Computed values

tetragonal TlInSe2 (space group I4/mcm) by DD-r²SCANH with spin-orbit coupling => smallest vertical gap relative to the band gap E_g, both from DD-r2SCANH 0.00 eV
trigonal CBi (space group P-3, trigonal) by r²SCAN+rVV10 => E_form 0.0 eV atom⁻¹
orthorhombic Cu3AlO6 (space group Pmma, orthorhombic) by r²SCAN+U => mass density 5.39 g cm⁻³, energy above the convex hull of competing phases 141 meV/atom, electronic density of states at the Fermi level N(E_F) 0.09 per eV per atom
LiHgInSb2 (space group R3m) by r²SCAN with spin-orbit coupling => E_inv (r2SCAN, negative for inverted bands) -0.03 eV
tetragonal Sr3Lu2Fe2Nb2As2N6S (space group I4mm, tetragonal) by r2SCAN meta-GGA => G-modulus 56 GPa, modulus of elasticity 142 GPa
monoclinic Fe4Ga2O9 (space group C2/m, monoclinic) by r²SCAN+U => largest site-resolved magnetic moment 3.99 μ_B, volume magnetization μ_0M 0.00 T, energy of the lowest non-ferromagnetic order relative to the ferromagnetic state -135.1 meV per magnetic atom
cubic TaNb3Mn8AlSn3 (space group Pm-3m, cubic), (100)-oriented surface by r2SCAN meta-GGA => surface formation energy 1.6 J/m²
rhombohedral Fr2NiFeO4 (space group R-3, rhombohedral) by r²SCAN+U => E_form -1.4 eV atom⁻¹
Mn3Te2Cl4 (space group Pnnm) by HSE06+D3 => calculated electronic band gap 1.8 eV
monoclinic AuRhGe2S6 (space group Pm, monoclinic) by r²SCAN+rVV10 => E_form -0.4 eV atom⁻¹
rhombohedral LiAg4Fe3F14 (space group R-3m, rhombohedral) by HSE06 hybrid DFT => calculated E_g (direct) 2.19 eV
rhombohedral SbAs (space group R-3m, rhombohedral) by r2SCAN meta-GGA => bulk modulus B_0 36 GPa